According to HSE06-D3(BJ)//r2SCAN+rVV10, the etch step (*O)3SiH + HF(g) + H2O(g) → (*O)2SiHF + *OH + H2O(g) (HF breaking the Si-O back bond, with H2O as the proton's relay) on hydroxylated α-cristobalite SiO₂(101) (4.9 OH/nm², single silanols) (simulation box with 1.63 nm² in-plane area) (remark: not checked against measurements) has a co-adsorption energy of both molecules before reaction (negative if bound) of -1.29 eV, a reaction energy (from the separated reactants to the separated products) of 0.09 eV, a reaction energy (from the separated reactants to the separated products, at the best site found) of -0.38 eV and a reaction energy (from the separated reactants to the adsorbed products, before desorption) of -0.40 eV. According to HSE06-D3(BJ)//r2SCAN+rVV10 with a ωB97M-V cluster correction, the etch step (*Si)(*SiH)2SiH + H2O(g) + H2O(g) → (*Si)(*SiH)2Si(OH) + H2(g) + H2O(g) (H2O replacing H, with a second H2O as the proton's relay) on Si(110), with one H on each top Si atom (1.25 nm² cell) (remark: not checked against measurements) has a co-adsorption energy of both molecules before reaction (negative if bound) of -0.49 eV, a reaction energy (from the separated reactants to the separated products) of -0.55 eV, a reaction energy (from the separated reactants to the adsorbed products, before desorption) of -0.85 eV and a desorption energy of both gaseous products of 0.30 eV. According to RPBE//r2SCAN+rVV10, the etch step (*Ge)(*GeH)2GeF + HF(g) + H2O(g) → (*Ge)(*GeH)GeF2 + *GeH2 + H2O(g) (HF breaking the Ge-Ge chain bond, with H2O as the proton's relay) on Ge(110), with one H on each top Ge atom (1.36 nm² cell) (remark: not checked against measurements) has a co-adsorption energy of both molecules before reaction (negative if bound) of -0.50 eV, a reaction energy (from the separated reactants to the separated products) of 1.02 eV, a reaction energy (from the separated reactants to the adsorbed products, before desorption) of 0.98 eV and a desorption energy of the gaseous product of 0.04 eV.